Q: What does HSE give for the (11-20) surface of CdZn4SeTe4 in R3m (8.6 Å film)?
A: The calculated E_gap is 2.49 eV.

Task: estimate the HSE result for a (0001)-oriented film of Zn2IrGe (film thickness ~8 Å, plane indexed on the ordered lattice, Hg replacing the outermost Zn atoms).
Answer: calculated E_gap 0.00 eV

Task: estimate the HSE result for a GaTi3(001) slab in Pmmn (film 10.2 angstroms in thickness).
Answer: calculated E_gap 0.00 eV

Q: What does HISS give for a CdScCsBr6(11-20) slab in P312 (film 7.0 angstroms in thickness)?
A: The calculated E_gap is 5.20 eV.

Q: What does r2SCAN+rVV10 give for a Ga2InN2As(010) slab in Imm2 (film 7.3 angstroms in thickness)?
A: The calculated E_gap is 0.00 eV.

Q: What does PBEsol+DMFT give for a CoZr2S4(010) slab in Cm (film 7.2 angstroms in thickness)?
A: The calculated E_gap is 0.36 eV.

Task: estimate the GGA-PBEsol result for AuMg2Ba in R3m.
Answer: calculated E_gap 0.00 eV

Q: What does SOGGA give for Sr2PdAuZn2 in Pmc21?
A: The calculated E_gap is 0.00 eV.